Calculated properties

- CF2 on the bare (110) surface of rutile SnO2, coverage 0.78 per nm², intact: r2SCAN+rVV10 (remark: electrons probably enter the slab's conduction band, so it's sensitive to the cell and method; a lower structure may have been missed; a bond of the surface opens) nonlocal dispersion contribution to the adsorption energy -0.21 eV, adsorption ΔZPE 0.15 eV, highest-frequency harmonic mode of the adsorbate 1224 cm⁻¹
- atomic H adsorbed on GaN(10-10), with one OH on each top Ga and one H on each top N, coverage 1.01 per nm²: r2SCAN+rVV10 (remark: a self-trapped state could be lower; the gap nearly closes, so it's sensitive to the cell and method) nonlocal dispersion contribution to the adsorption energy -0.06 eV, adsorption ΔZPE 0.31 eV, highest-frequency harmonic mode of the adsorbate 3572 cm⁻¹
- Ta(110) with adsorbed Si2H6 and no other surface species or termination layer, coverage 0.81 per nm², reacted: split into Si2H2 (on Ta) and 4 × H (on Ta), 4 Si-H bonds opened: r2SCAN+rVV10 nonlocal dispersion contribution to the adsorption energy -0.49 eV
- TMIn adsorbed on the clean Pt(111) surface, coverage 0.94 per nm², reacted: split into InCH3 (on Pt) and 2 × CH3 (on Pt), 2 In-C bonds opened: r2SCAN+rVV10 nonlocal dispersion contribution to the adsorption energy -0.64 eV
- XeF2 adsorbed on bare RuAl(110), coverage 1.00 per nm², reacted: split into Xe (on Ru), F (on Al) and F (on Al and Ru), 2 Xe-F bonds opened: r2SCAN+rVV10 nonlocal dispersion contribution to the adsorption energy -0.31 eV
- F2 adsorbed on amorphous Si3N4 with 4.3 NH2 and 4.3 NH per nm², coverage 0.86 per nm², reacted: split into 2 × F (on Si), 1 F-F bond opened: r2SCAN+rVV10 (remark: one small patch, and a learned potential made the glass; the surface is metastable, as it has a lower form) nonlocal dispersion contribution to the adsorption energy -0.14 eV
- HF on clean AlN(10-10), coverage 1.08 per nm², reacted: split into F (on Al) and H (on N), 1 F-H bond opened: r2SCAN+rVV10 nonlocal dispersion contribution to the adsorption energy -0.07 eV
- GaMe3/Pd(111) (bare surface), coverage 0.95 per nm², reacted: split into GaCH3 (on Pd) and 2 × CH3 (on Pd), 2 Ga-C bonds opened: r2SCAN+rVV10 nonlocal dispersion contribution to the adsorption energy -0.59 eV
- GeH4 on the clean Ti-terminated TiN(111) surface, coverage 1.08 per nm², reacted: split into GeH (on Ti) and 3 × H (on Ti), 3 Ge-H bonds opened: r2SCAN+rVV10 (remark: may include a change of the slab's magnetic state; the slab's magnetism is unchecked; the slab's magnetism is probably much exaggerated) nonlocal dispersion contribution to the adsorption energy -0.28 eV
- bare m-ZrO2(-111) with adsorbed HCl, coverage 0.75 per nm², reacted: split into Cl (on Zr) and H (on O), 1 Cl-H bond opened: r2SCAN+rVV10 nonlocal dispersion contribution to the adsorption energy -0.22 eV
- Ir(111) with adsorbed Cl2 and no other surface species or termination layer, coverage 0.98 per nm², reacted: split into 2 × Cl (on Ir), 1 Cl-Cl bond opened: r2SCAN+rVV10 nonlocal dispersion contribution to the adsorption energy -0.41 eV
- InCl3 adsorbed on bare W(110), coverage 0.88 per nm², reacted: split into In (on W) and 3 × Cl (on W), 3 In-Cl bonds opened: r2SCAN+rVV10 nonlocal dispersion contribution to the adsorption energy -0.78 eV
- SiH2 adsorbed on bare anatase TiO2(101), coverage 0.86 per nm², intact: r2SCAN+rVV10 (remark: the gap nearly closes, so it's sensitive to the cell and method) nonlocal dispersion contribution to the adsorption energy -0.20 eV, adsorption ΔZPE 0.24 eV, highest-frequency harmonic mode of the adsorbate 2243 cm⁻¹
- OH adsorbed on diamond(100)-(2×1), with one H on each dimer atom, coverage 0.99 per nm², reacted: OH2 (with H from the surface, unbound): r2SCAN+rVV10 nonlocal dispersion contribution to the adsorption energy -0.07 eV
- Mo(110) with adsorbed GeCl4 and no other surface species or termination layer, coverage 0.89 per nm², reacted: split into Ge (on Mo) and 4 × Cl (on Mo), 4 Ge-Cl bonds opened: r2SCAN+rVV10 nonlocal dispersion contribution to the adsorption energy -0.81 eV
- Ti(0001) with adsorbed Cl2 and no other surface species or termination layer, coverage 0.84 per nm², reacted: split into 2 × Cl (on Ti), 1 Cl-Cl bond opened: r2SCAN+rVV10 (remark: the slab's magnetism is unchecked; the slab's magnetism is probably much exaggerated) nonlocal dispersion contribution to the adsorption energy -0.27 eV
- HBr adsorbed on hydroxylated wurtzite ZnO(10-10), with 3.0 terminal OH, 3.0 bridging OH and 3.0 H2O per nm², coverage 0.75 per nm², reacted: split into Br (unbound) and H (on O), 1 Br-H bond opened: r2SCAN+rVV10 nonlocal dispersion contribution to the adsorption energy -0.18 eV
- Al(111) with adsorbed O2 and no other surface species or termination layer, coverage 0.91 per nm², reacted: split into 2 × O (on Al), 1 O-O bond opened: r2SCAN+rVV10 nonlocal dispersion contribution to the adsorption energy -0.12 eV
- ZnMe2 adsorbed on bare Si(100), with buckled dimers (p(2×2)), coverage 0.85 per nm², reacted: split into ZnCH3 (on Si) and CH3 (on Si), 1 Zn-C bond opened: r2SCAN+rVV10 nonlocal dispersion contribution to the adsorption energy -0.20 eV
- adsorbed XeF2 on the clean (001) surface of C54-TiSi2, coverage 0.64 per nm², reacted: split into Xe (on Ti) and 2 × F (on Ti), 2 Xe-F bonds opened: r2SCAN+rVV10 (remark: the thin slab distorts; the surface is metastable, as it has a lower form) nonlocal dispersion contribution to the adsorption energy -0.17 eV
- O2 adsorbed on bare θ-TaN(0001), ending in Ta, coverage 1.12 per nm², reacted: split into 2 × O (on Ta), 1 O-O bond opened: r2SCAN+rVV10 (remark: the surface is metastable, as it has a lower form) nonlocal dispersion contribution to the adsorption energy -0.21 eV
- atomic H adsorbed on hydroxylated β-Ga2O3(010), with 5.8 terminal OH and 5.8 bridging OH per nm², coverage 0.73 per nm²: r2SCAN+rVV10 (remark: a self-trapped state could be lower; the gap nearly closes, so it's sensitive to the cell and method) nonlocal dispersion contribution to the adsorption energy -0.07 eV, adsorption ΔZPE 0.32 eV, highest-frequency harmonic mode of the adsorbate 3523 cm⁻¹
- InCp adsorbed on bare bixbyite In2O3(111), coverage 0.56 per nm², intact: r2SCAN+rVV10 (remark: partly dissociated, with a bond stretched by over 18%; electrons probably enter the slab's conduction band, so it's sensitive to the cell and method; a lower structure may have been missed) nonlocal dispersion contribution to the adsorption energy -0.43 eV
- Ni(111) with adsorbed XeF2 and no other surface species or termination layer, coverage 1.20 per nm², reacted: split into Xe (unbound) and 2 × F (on Ni), 2 Xe-F bonds opened: r2SCAN+rVV10 nonlocal dispersion contribution to the adsorption energy -0.33 eV
- B2H6 adsorbed on bare Ru(0001), coverage 0.99 per nm², reacted: split into B2H5 (on Ru) and H (on Ru), 2 B-H bonds opened: r2SCAN+rVV10 nonlocal dispersion contribution to the adsorption energy -0.42 eV
- atomic hydrogen on an amorphous Al2O3 surface with 7.2 OH groups per nm², coverage 0.90 per nm²: r2SCAN+rVV10 (remark: a self-trapped state could be lower; one small patch, and a learned potential made the glass; the surface is metastable, as it has a lower form; a bond of the surface opens) nonlocal dispersion contribution to the adsorption energy -0.11 eV, adsorption ΔZPE 0.30 eV, highest-frequency harmonic mode of the adsorbate 3348 cm⁻¹
- TMIn adsorbed on the clean Rh(111) surface, coverage 1.01 per nm², reacted: split into InCH3 (on Rh) and 2 × CH3 (on Rh), 2 In-C bonds opened: r2SCAN+rVV10 nonlocal dispersion contribution to the adsorption energy -0.73 eV
- Cu(111) with adsorbed SOCl2 and no other surface species or termination layer, coverage 1.14 per nm², reacted: split into SO (on Cu) and 2 × Cl (on Cu), 2 S-Cl bonds opened: r2SCAN+rVV10 nonlocal dispersion contribution to the adsorption energy -0.53 eV